We ran r2SCAN with HSE06 band edges on Al on Ti's site in Ca4TiN4 (space group P-1) and found that its number of unpaired spins in charge state +2 is 1, its number of unpaired spins in charge state +1 is 0.00, its number of unpaired spins in charge state 0 is 1 and its number of unpaired spins in charge state -1 is 0.00. When Cl on Se's site in TlPt2Se3 (space group P-3m1) is calculated with r2SCAN with HSE06 band edges, the number of unpaired spins in charge state +1 is 0.00, the number of unpaired spins in charge state 0 is 1 and the number of unpaired spins in charge state -1 is 0.00. When a niobium vacancy defect (VNb) in NbRbO3 (space group P4mm) is calculated with r2SCAN with HSE06 band edges, the number of unpaired spins in charge state +1 is 0.00, the number of unpaired spins in charge state 0 is 1, the number of unpaired spins in charge state -1 is 0.00, the number of unpaired spins in charge state -2 is 1, the number of unpaired spins in charge state -3 is 0.00 and the number of unpaired spins in charge state -4 is 1. When Li on Mg's site in olivine-type Mg2SiS4 (space group Pnma) (site 4c at 0.23 0.25 0.49) is calculated with r2SCAN with HSE06 band edges, the number of unpaired spins in charge state +1 is 0.00, the number of unpaired spins in charge state 0 is 1 and the number of unpaired spins in charge state -1 is 0.00. When a sodium-on-hafnium antisite (NaHf) in Hf2Na5F13 (space group C2/m) is calculated with r2SCAN with HSE06 band edges, the number of unpaired spins in charge state 0 is 3, the number of unpaired spins in charge state -1 is 2, the number of unpaired spins in charge state -2 is 1 and the number of unpaired spins in charge state -3 is 0.00. We ran r2SCAN with HSE06 band edges on a silicon vacancy defect (VSi) in YSiSe3 (space group P2_1/c) (remark: further charges may be stable) and found that its number of unpaired spins in charge state +1 is 1, its number of unpaired spins in charge state 0 is 0.00, its number of unpaired spins in charge state -2 is 0.00, its number of unpaired spins in charge state -3 is 1 and its number of unpaired spins in charge state -4 is 0.00. When Si on V's site in Zn2VN3 (space group Cmc21) is calculated with r2SCAN with HSE06 band edges (remark: further charges may be stable), the number of unpaired spins in charge state 0 is 1 and the number of unpaired spins in charge state -1 is 0.00. We ran r2SCAN with HSE06 band edges on a fluorine vacancy defect (VF) in Mg3Ba2F10 (space group C2/m) (Wyckoff position 4i (0.26, 0, 0.72)) and found that its number of unpaired spins in charge state +1 is 0.00, its number of unpaired spins in charge state 0 is 1 and its number of unpaired spins in charge state -1 is 0.00. We ran r2SCAN with HSE06 band edges on a native bismuth interstitial (Bi_i) in Aurivillius-phase W2Bi2O9 (space group Pbcn) and found that its number of unpaired spins in charge state +3 is 0.00, its number of unpaired spins in charge state +1 is 0.00 and its number of unpaired spins in charge state 0 is 1. We ran r2SCAN with HSE06 band edges on Al on Si's site in KNa2YSi6O15 (space group Imma) (site 16j at 0.17 0.15 0.47) and found that its number of unpaired spins in charge state 0 is 1 and its number of unpaired spins in charge state -1 is 0.00. We ran r2SCAN with HSE06 band edges on a titanium-on-niobium substitution (TiNb) in Ba3Nb2O18P4 (space group P-1) and found that its number of unpaired spins in charge state +1 is 0.00, its number of unpaired spins in charge state 0 is 1 and its number of unpaired spins in charge state -1 is 0.00. We ran r2SCAN with HSE06 band edges on a cerium-on-lutetium substitution (CeLu) in Lu2O3 (space group Ia-3) (Wyckoff site 8a, x = 0, y = 0, z = 0) and found that its number of unpaired spins in charge state +1 is 0.00, its number of unpaired spins in charge state 0 is 1 and its number of unpaired spins in charge state -1 is 2. We ran r2SCAN+rVV10 with HSE06 band edges on a nickel-on-silicon substitution (NiSi) in ordered SiSe0.5S1.5 (space group Cm) and found that its number of unpaired spins in charge state -2 is 2. When a selenium vacancy defect (VSe) in ordered Mg0.75Zn0.25Se (space group P-43m) is calculated with r2SCAN+rVV10 with HSE06 band edges (remark: further charges may be stable), the number of unpaired spins in charge state +2 is 0.00, the number of unpaired spins in charge state 0 is 0.00 and the number of unpaired spins in charge state -1 is 1. When Ag on Ga's site in chalcopyrite AgGaS2 (space group I-42d) is calculated with r2SCAN with HSE06 band edges (remark: further charges may be stable), the number of unpaired spins in charge state 0 is 2, the number of unpaired spins in charge state -1 is 1 and the number of unpaired spins in charge state -2 is 0.00. We ran r2SCAN with HSE06 band edges on Mn on C's site in 4H-SiC (space group P63mc) (site 2a at 0 0 0.19) and found that its number of unpaired spins in charge state +2 is 3, its number of unpaired spins in charge state +1 is 2, its number of unpaired spins in charge state 0 is 1 and its number of unpaired spins in charge state -1 is 0.00.